{"formula": "Ca solute in Al at 600 K", "xc": "DFT-r2SCAN", "Gibbs free energy of grain boundary segregation [eV]": -1.13, "segregation energy at the most favorable site [eV]": -1.44, "solute misfit volume [Å3]": 17.4}
{"formula": "Ir solute in Cu at 650 K", "xc": "DFT-r2SCAN", "Gibbs free energy of grain boundary segregation [eV]": -0.122, "segregation energy at the most favorable site [eV]": -0.261, "solute misfit volume [Å3]": 3.79}
{"formula": "Sn in Al at 550 K", "xc": "DFT-r2SCAN", "Gibbs free energy of grain boundary segregation [eV]": -0.681, "segregation energy at the most favorable site [eV]": -0.892, "solute misfit volume [Å3]": 11.1}
{"formula": "C in Cu at 700 K", "xc": "DFT-r2SCAN", "Gibbs free energy of grain boundary segregation [eV]": -0.730, "segregation energy at the most favorable site [eV]": -0.960, "solute misfit volume [Å3]": 9.58}
{"formula": "Cu solute in Ag at 600 K", "xc": "DFT-r2SCAN", "Gibbs free energy of grain boundary segregation [eV]": -0.185, "segregation energy at the most favorable site [eV]": -0.310, "solute misfit volume [Å3]": -5.38}
{"formula": "In solute in Cu at 600 K", "xc": "DFT-r2SCAN", "Gibbs free energy of grain boundary segregation [eV]": -0.570, "segregation energy at the most favorable site [eV]": -0.925, "solute misfit volume [Å3]": 9.81}
{"formula": "O in Al at 600 K", "xc": "DFT-r2SCAN", "Gibbs free energy of grain boundary segregation [eV]": -0.250, "segregation energy at the most favorable site [eV]": -0.207, "solute misfit volume [Å3]": 9.61}
{"formula": "Ti in Ni at 750 K", "xc": "DFT-r2SCAN", "Gibbs free energy of grain boundary segregation [eV]": -0.400, "segregation energy at the most favorable site [eV]": -0.504, "solute misfit volume [Å3]": 3.92}
{"formula": "Co solute in Al at 450 K", "xc": "DFT-r2SCAN", "Gibbs free energy of grain boundary segregation [eV]": -0.702, "segregation energy at the most favorable site [eV]": -1.09, "solute misfit volume [Å3]": -11.0}
{"formula": "Co in Ni at 750 K", "xc": "DFT-r2SCAN", "Gibbs free energy of grain boundary segregation [eV]": -0.088, "segregation energy at the most favorable site [eV]": -0.047, "solute misfit volume [Å3]": 0.171}
{"formula": "Ga solute in Pt at 600 K", "xc": "DFT-r2SCAN", "Gibbs free energy of grain boundary segregation [eV]": -0.120, "segregation energy at the most favorable site [eV]": -0.536, "solute misfit volume [Å3]": -1.34}
{"formula": "Si solute in Cu at 400 K", "xc": "DFT-r2SCAN", "Gibbs free energy of grain boundary segregation [eV]": -0.432, "segregation energy at the most favorable site [eV]": -0.515, "solute misfit volume [Å3]": 0.768}